[r²SCAN] (100)-oriented Al surface, Al termination above Al: surface energy = 1.1 J/m²; vs expt.: Al (Fm-3m): mean surface energy 1.08 J/m² (polycrystal)
[r2SCAN+rVV10] (010)-oriented MgHg2S3 surface (space group No. 44), HgS termination above MgS: surface energy = 0.4 J/m²
[r²SCAN] (100)-oriented FePdTeO6 surface (space group No. 102), O termination above 2 O: surface energy = 1.0 J/m²
[r²SCAN] Ba3(PO4)2 (space group R-3m), (01-12) surface, ending in BaO over O: surface energy = 0.8 J/m²
[r2SCAN+rVV10] (001)-oriented C3H8Cl5N2NaO2Os surface (space group No. 2), H termination above C, H, half a layer of C, half a layer of H, half a layer of C, N, N and H: surface energy = 0.2 J/m²
[r²SCAN] (010)-oriented YNiGa2 surface (space group No. 63), Y termination above 2 Ga: surface energy = 1.3 J/m²
[r2SCAN+rVV10] (010)-oriented In2SnBi2 surface (space group No. 12), In2SnBi2 termination above In2SnBi2: surface energy = 0.4 J/m²
[r²SCAN] Ta3NbC4 (space group Cmmm), (201) surface, ending in Ta3NbC4 over Ta3NbC4: surface energy = 1.7 J/m²
[r²SCAN] (001)-oriented sigma-phase Nb2Al surface, half a layer of Nb termination above Nb6Al5: surface energy = 2.4 J/m²
[r2SCAN+U] (100)-oriented Cu2Fe2Ge4O13 surface (space group No. 11), O termination above half a layer of Ge, 2 O, half a layer of Ge, half a layer of Ge and Ge: surface energy = 0.7 J/m²
[r²SCAN] SrAu2Ga2 (space group P4/nmm), (112) surface, ending in AuGa over Sr2Au2Ga2: surface energy = 0.8 J/m²
[r2SCAN+rVV10] (010)-oriented C4H3KN2O4 surface (space group No. 15), O termination above H: surface energy = 0.2 J/m²